Computed values

At the r2SCAN meta-GGA level, PtPbBiO6 (space group #149) (remark: without LO-TO splitting) shows a highest optical phonon frequency at Γ of 562 cm^-1.

At the GGA-PBEsol level, MgAl2Se4 (space group #121) ((001) biaxial strain, ε = +3%) (remark: without LO-TO splitting) shows a highest optical phonon frequency at Γ of 390 cm^-1.

At the HSE06 hybrid DFT level, Ta2Ru (space group #123) (remark: without LO-TO splitting) shows a highest optical phonon frequency at Γ of 211 cm^-1.

At the HSE06 hybrid DFT level, BaReF6 (space group #148) (remark: without LO-TO splitting) shows a highest optical phonon frequency at Γ of 649 cm^-1.